Computed values

Compound & Symmetry & Case & Theory & Remark & Result \\
\hline
ordered CuS0.25Se0.25Te0.5 & #156 & biaxially strained by +2% in the (10-10) plane & r2SCAN & - & calculated band-gap energy 0.00 eV \\
perovskite potassium zinc fluoride & #221 & biaxially strained by -1.5% in the (001) plane & evGW0@PBEsol & - & calculated smallest direct gap 10.04 eV \\
TiAl3 (titanium trialuminide) & #2 & - & HSE06 & - & density of states within about 0.4 eV of the Fermi energy 0.344 states/eV per atom \\
Ti3NbCN3 & #123 & at the lattice parameters of Ti3HfCN3 & HSE06 & - & calculated band-gap energy 0.00 eV \\
Sc5GaN6 & #47 & - & r2SCAN & - & hole conductivity effective mass (directional harmonic mean) 0.389 m0 \\
Ag6InSb & #187 & - & PBEsol & - & bulk modulus 100 GPa \\
Fe6Sn3SiGe2 & #71 & - & LDA & - & density of states within about 0.4 eV of the Fermi energy 0.751 states/eV per atom; enthalpy of mixing ΔH_mix from the Fm-3m end members Fe2SnGe and Fe2SnSi 3.842 meV per atom \\
BaAlGaB2O7 & #146 & -1.2% axial strain in the [11-20] direction & PET-OMat-S (machine-learned potential) & - & strain energy per atom 0.696 meV per atom; uniaxial normal stress (compression negative) -1.305 GPa \\
FeCoNiZnN & #47 & - & r2SCAN & - & net magnetic moment μ 0.83 μB/atom \\
TaVGa2 & Amm2 & - & PBEsol & without LO-TO splitting & maximum zone-center phonon frequency (no LO-TO splitting) 313 1/cm \\
SnMoS4 & #6 & - & HSE06+D3(BJ) & - & bulk modulus 50 GPa \\
post-perovskite calcium stannate & - & - & r2SCAN & - & longest Sn bond length in the first coordination shell 2.105 Å \\